Simulation summary

TaPb$_2$ScO$_6$ [Amm2], neutral Pb-site vacancy, 30-site supercell, all Δμ = 0 relative to the elemental phases / AM05 (remark: doubtful: it includes the strain energy of another functional's geometry) / ΔE$_f$ 3.84 eV
Ge5SiN8 [Pm], C substituting for N (site 2 of 8), 1 in 16 / DFT (PBEsol) / unit-cell parameter a 8.036 Å / unit-cell parameter b 3.047 Å / cell length c 8.047 Å / average of the 3 shortest interatomic distances from the doping site 1.891 Å / per-atom volume change ΔV/V$_0$ 1.199 %